{"formula": "a free-standing (011) film of 8 cation layers cut from polar orthorhombic (Pca21) ZrO2", "case": "polar axis c, with 4 H2O taken up on each face and 1 × (H⁺ taken off on the positive face and H⁺ added on the negative face) per 38 Å² cell", "xc": "one-shot HSE06 on r2SCAN+rVV10 orbitals and geometries", "remark": "not checked against measurements; rough, as the bare film leaves this phase", "H2O uptake energy per cell with respect to the clean slab (negative values favor uptake) [eV]": -6.748}
{"formula": "a free-standing (110) film of 6 cation layers cut from tetragonal (P42/nmc) HfO2", "case": "indexed on a 3.6 × 3.6 × 5.2 Å cell, with 1 × (O added as a peroxide) on each face per 26 Å² cell", "xc": "HSE06 on r2SCAN+rVV10 geometries", "remark": "not checked against measurements; it may have no barrier to the lower form; the bare film was held to its symmetry; only metastable", "peroxide formation energy per added O, referenced to the clean slab and O2 (negative = exothermic) [eV]": 0.044, "IE shift vs. bare film (from bulk E_v, avg. of both faces) [eV]": -0.29}